Simulation summary

Within LAK on r2SCAN geometries, the 96 O atoms in low-density amorphous InGaZnO4 (5.24 g/cm³) (defect-free, quenched sample 8) (remark: such values missed their lab check; a learned potential made the glass) is found to have an all-site mean magnitude of C_Q (e²qQ/h) for ¹⁷O of 3.80 MHz, a site-averaged magnitude of the ¹⁷O NMR quadrupolar coupling C_Q (68 sites with 3 metal atoms in the first coordination shell) of 4.49 MHz and a site-averaged magnitude of the ¹⁷O NMR quadrupolar coupling C_Q (28 sites with 4 metal atoms in the first coordination shell) of 2.11 MHz.